DFT results

r2SCAN run on ZrTi2Fe3 [P4/mmm] finished: mean interband ε2 from 800 to 2500 nm = 26